We ran an optimally tuned hybrid (PBE-based) on scheelite-type ScVO$_{4}$ and found that its theoretical excess of the least direct gap over the band gap, by the optimally tuned hybrid is 0.00 eV, its tuned share of exact exchange at short range is 19.5 % and its spread of the Wannier function that it's tuned on is 1.09 Å². We ran an optimally tuned hybrid (PBE-based, with a spin-orbit correction) on ordered CuAlTe$_{0.5}$S$_{1.5}$ in C2, No. 5 and found that its theoretical excess of the least direct gap over the band gap, by the optimally tuned hybrid is 0.00 eV. When BaZn(CN$_{2}$)$_{2}$ in Pbca, No. 61 is calculated with an optimally tuned hybrid (PBE-based, with a spin-orbit correction), the theoretical excess of the least direct gap over the band gap, by the optimally tuned hybrid is 0.11 eV. When Y6WO12 in R-3 is calculated with an optimally tuned hybrid (PBE-based, with a spin-orbit correction), the theoretical excess of the least direct gap over the band gap, by the optimally tuned hybrid is 0.06 eV.